Relaxed structures from a DFT study of the aqueous equilibrium [Pt(C2H3N3)(H2O)3]²⁺ + C2H3N3 ⇌ [Pt(C2H3N3)2(H2O)2]²⁺ + H2O; ligand, in any protonation state: 1,2,4-triazole

They can include metastable forms and fragments. Learned potentials proposed many of the starting structures.

A dissolved species (4 C, 10 H, 6 N, 2 O and 1 Pt atoms, charge +2, singlet), relaxed in B3LYP-D4 in a continuum of water:
23
pbc="F F F"
Pt -0.256 -0.456 1.16
C 3.307 1.221 0.315
N 2.753 1.456 -0.905
C 1.501 0.959 -0.872
N 1.312 0.442 0.329
N 2.442 0.604 1.081
H 4.318 1.509 0.595
H 0.789 0.987 -1.693
C -2.675 0.379 -1.978
N -2.178 -0.799 -2.45
C -1.318 -1.256 -1.521
N -1.304 -0.379 -0.53
N -2.154 0.654 -0.808
H -3.401 0.989 -2.512
H -0.741 -2.176 -1.58
O 0.846 -0.571 2.917
O -1.859 -1.432 2.06
H 3.195 1.922 -1.701
H -2.408 -1.254 -3.335
H 0.458 -0.049 3.644
H 1.721 -0.159 2.711
H -1.68 -1.701 2.979
H -2.669 -0.89 2.094

A dissolved species (4 C, 10 H, 6 N, 2 O and 1 Pt atoms, charge +2, singlet), relaxed in B3LYP-D4 in a continuum of water:
23
pbc="F F F"
Pt 0.554 -0.295 -1.03
C -2.191 -1.152 -0.164
N -1.397 -0.174 -0.614
C -2.208 0.924 -0.743
N -3.447 0.659 -0.397
N -3.413 -0.642 -0.038
H -1.905 -2.177 0.063
H -1.86 1.894 -1.091
C 2.468 0.599 2.398
N 1.214 0.774 2.893
C 0.354 0.52 1.888
N 1.071 0.203 0.824
N 2.401 0.251 1.137
H 3.38 0.733 2.976
H -0.73 0.572 1.956
O 0.055 -0.851 -2.972
O 2.578 -0.46 -1.461
H 0.823 -1.124 -3.505
H 2.871 0.169 -2.146
H -4.255 -1.124 0.282
H 3.05 -0.212 -0.628
H 0.962 1.048 3.845
H -0.378 -0.135 -3.473

A dissolved species (4 C, 10 H, 6 N, 2 O and 1 Pt atoms, charge +2, singlet), relaxed in B3LYP-D4 in a continuum of water:
23
pbc="F F F"
Pt 0.312 -0.445 1.131
C -1.249 3.085 -0.096
N -2.419 2.392 -0.015
C -2.105 1.147 0.386
N -0.792 1.1 0.539
N -0.242 2.314 0.237
H -1.179 4.128 -0.397
H -2.806 0.332 0.551
C 1.683 -2.182 -2.236
N 0.951 -1.225 -2.867
C 0.372 -0.476 -1.908
N 0.747 -0.968 -0.74
N 1.571 -2.041 -0.938
H 2.268 -2.943 -2.747
H -0.283 0.374 -2.082
O 1.435 -2.079 1.757
O -0.15 0.039 3.101
H -3.357 2.743 -0.217
H 0.853 -1.092 -3.875
H 1.818 -2.472 0.934
H 2.186 -1.832 2.326
H 0.016 -0.694 3.721
H 0.368 0.794 3.436

A dissolved species (4 C, 10 H, 6 N, 2 O and 1 Pt atoms, charge +2, singlet), relaxed in B3LYP-D4 in a continuum of water:
23
pbc="F F F"
Pt 0.57 -0.026 -1.063
C -2.209 -0.973 -0.418
N -1.388 0.054 -0.669
C -2.178 1.173 -0.616
N -3.429 0.876 -0.347
N -3.425 -0.469 -0.228
H -1.946 -2.027 -0.372
H -1.805 2.182 -0.776
C 2.437 0.34 2.487
N 1.176 0.375 2.995
C 0.328 0.262 1.954
N 1.059 0.163 0.856
N 2.385 0.211 1.184
H 3.342 0.409 3.086
H -0.757 0.255 2.021
O 0.119 -0.183 -3.087
O 2.603 -0.051 -1.484
H -0.375 -0.993 -3.314
H 3.057 -0.001 -0.606
H -4.282 -0.983 -0.016
H 2.897 -0.88 -1.904
H 0.912 0.468 3.977
H 0.908 -0.183 -3.659

A dissolved species with 12 outer waters (4 C, 34 H, 6 N, 14 O and 1 Pt atoms, charge +2, singlet), relaxed in B3LYP-D4 in a continuum of water:
59
pbc="F F F"
Pt -0.437 0.11 0.43
C -3.384 0.02 0.989
N -2.217 0.656 1.161
C -2.517 1.742 1.938
N -3.796 1.794 2.239
N -4.321 0.705 1.635
H -3.548 -0.895 0.425
H -1.782 2.475 2.263
C 1.48 1.803 3.59
N 1.057 0.681 4.228
C 0.394 -0.047 3.31
N 0.421 0.613 2.163
N 1.101 1.784 2.333
H 2.054 2.596 4.064
H -0.083 -1.008 3.484
O -1.364 -0.395 -1.33
O 1.363 -0.506 -0.355
H -0.966 -1.195 -1.8
H 1.521 -0.167 -1.296
H -5.343 0.486 1.707
H 2.184 -0.209 0.137
H 1.214 0.428 5.235
H -1.317 0.365 -1.981
O 1.206 2.888 -2.321
H 1.373 3.657 -2.886
H 0.333 2.528 -2.607
O -7.027 0.207 1.878
H -7.236 -0.563 2.432
H -7.483 0.035 1.038
O 0.203 -0.429 -4.564
H -0.121 -1.213 -4.07
H 1.013 -0.188 -4.058
O -1.055 1.513 -3.149
H -0.686 0.877 -3.82
H -1.84 1.915 -3.551
O 2.137 -2.919 -1.522
H 2.259 -3.738 -1.019
H 1.856 -2.247 -0.867
O 3.678 0.432 0.488
H 3.99 0.373 1.404
H 3.402 1.378 0.35
O 2.094 0.326 -2.724
H 3.026 0.037 -2.599
H 2.054 1.306 -2.653
O 4.372 -1.009 -1.856
H 4.282 -0.553 -0.992
H 3.778 -1.782 -1.779
O 2.539 2.869 0.156
H 2.012 2.872 -0.673
H 1.908 2.63 0.874
O 1.504 0.096 6.873
H 2.071 -0.678 7.016
H 0.697 -0.094 7.378
O -2.134 -4.555 -2.72
H -3.045 -4.252 -2.864
H -1.967 -5.172 -3.45
O -0.391 -2.428 -2.677
H 0.474 -2.742 -2.329
H -0.991 -3.211 -2.705

A dissolved species with 12 outer waters (4 C, 34 H, 6 N, 14 O and 1 Pt atoms, charge +2, singlet), relaxed in B3LYP-D4 in a continuum of water:
59
pbc="F F F"
Pt 0.348 -0.318 0.261
C -1.259 3.204 -0.961
N -2.422 2.611 -0.588
C -2.092 1.383 -0.146
N -0.78 1.245 -0.248
N -0.247 2.391 -0.762
H -1.188 4.212 -1.364
H -2.787 0.635 0.228
C 2.435 -1.227 -3.073
N 1.477 -0.503 -3.71
C 0.627 -0.079 -2.758
N 1.062 -0.526 -1.591
N 2.203 -1.254 -1.782
H 3.271 -1.708 -3.576
H -0.262 0.522 -2.929
O 1.51 -1.933 0.801
O -0.346 -0.122 2.192
H -3.399 3.021 -0.636
H 1.403 -0.316 -4.741
H 2.158 -2.065 0.076
H 2.039 -1.764 1.661
H -0.564 -1.013 2.585
H 0.374 0.296 2.754
O -7.741 2.359 -3.933
H -7.094 2.373 -4.656
H -8.433 1.75 -4.238
O -0.95 -2.563 3.119
H -1.764 -2.601 3.647
H -1.123 -3.132 2.351
O 1.424 -3.358 4.434
H 1.831 -4.106 3.936
H 0.554 -3.198 4.01
O 1.691 0.963 3.476
H 1.593 1.321 4.37
H 2.121 1.678 2.927
O 4.719 -3.337 2.218
H 4.172 -2.553 2.447
H 4.88 -3.262 1.265
O 2.867 -5.247 3
H 2.416 -5.608 2.222
H 3.548 -4.628 2.639
O 1.221 0.013 -6.397
H 1.966 0.506 -6.777
H 1.153 -0.787 -6.943
O -6.645 1.695 -1.491
H -7.025 1.88 -2.384
H -6.197 0.84 -1.579
O 2.549 2.554 -0.745
H 1.564 2.495 -0.828
H 2.879 1.699 -1.061
O 2.775 -1.512 3.002
H 2.301 -2.123 3.628
H 2.508 -0.597 3.258
O -4.909 3.647 -0.76
H -5.558 2.938 -1.013
H -5.236 4.009 0.078
O 2.921 2.795 1.955
H 2.671 3.71 2.154
H 2.79 2.697 0.977
